DFT results

| crystal | space group | theory | remark | ratio of bulk to shear moduli (K/G) | compressional wave velocity [km/s] | transverse speed of sound [km/s] | v_m [km/s] | Debye temp. [K] | minimum lattice thermal conductivity [W/(m K)] |
|---|---|---|---|---|---|---|---|---|---|
| Sn₃Rh₄Ca₂Ge | P-4m2, tetragonal | DFT (r2SCAN) | metallic, and in good metals electrons carry most of the heat | 4.55 | 4.35 | 1.80 | 2.03 | 221 | 0.59 |
| LaNiSb | P63mc | DFT (r2SCAN) | metallic, and in good metals electrons carry most of the heat | 2.52 | 4.23 | 2.15 | 2.41 | 250 | 0.57 |
| L10 IrV | P4/mmm, tetragonal | DFT (r2SCAN) | metallic, and in good metals electrons carry most of the heat | 2.01 | 5.57 | 3.05 | 3.40 | 423 | 1.1 |
| AlNiFeZr | F-43m, cubic | DFT (r2SCAN) | metallic, and in good metals electrons carry most of the heat | 1.92 | 5.98 | 3.32 | 3.70 | 454 | 1.2 |
| AlHfIr₂ | P4/mmm, tetragonal | DFT (r2SCAN) | metallic, and in good metals electrons carry most of the heat | 2.14 | 4.89 | 2.63 | 2.93 | 352 | 0.92 |
| CsCeS2 | R-3m | r2SCAN+rVV10 | - | 1.79 | 4.05 | 2.29 | 2.55 | 240 | 0.48 |
| Mn₇F₁₈ | P-1, triclinic | r2SCAN+U | - | 1.84 | 3.81 | 2.14 | 2.38 | 287 | 0.74 |
| CrTa3S6 | P6322 | DFT (r2SCAN) | metallic, and in good metals electrons carry most of the heat | 1.24 | 5.06 | 3.15 | 3.48 | 398 | 0.94 |
| IrTi₆P₂ | P-62m, hexagonal | DFT (r2SCAN) | metallic, and in good metals electrons carry most of the heat | 1.96 | 6.36 | 3.51 | 3.91 | 468 | 1.2 |
| rubidium hexachloroplatinate(IV) | Fm-3m, cubic | r2SCAN+rVV10 | - | 1.76 | 2.90 | 1.65 | 1.83 | 183 | 0.39 |
| MnCa₃P₃ | Imm2, orthorhombic | DFT (r2SCAN) | metallic, and in good metals electrons carry most of the heat | 2.06 | 5.89 | 3.20 | 3.57 | 373 | 0.84 |
| CrCoN₂ | R3m, rhombohedral | DFT (r2SCAN) | metallic, and in good metals electrons carry most of the heat | 3.79 | 6.75 | 2.98 | 3.36 | 461 | 1.5 |
| Er3BeCrS7 | P63 | DFT (r2SCAN) | - | 1.34 | 4.57 | 2.79 | 3.09 | 341 | 0.78 |
| Au₂BaGe | I-4m2, tetragonal | DFT (r2SCAN) | metallic, and in good metals electrons carry most of the heat | 3.61 | 2.96 | 1.33 | 1.50 | 149 | 0.35 |
| HfTiON2 | I4mm | DFT (r2SCAN) | - | 3.73 | 6.34 | 2.82 | 3.18 | 378 | 1.1 |
| InAgRuSc | F-43m, cubic | DFT (r2SCAN) | metallic, and in good metals electrons carry most of the heat | 5.03 | 4.36 | 1.73 | 1.96 | 224 | 0.64 |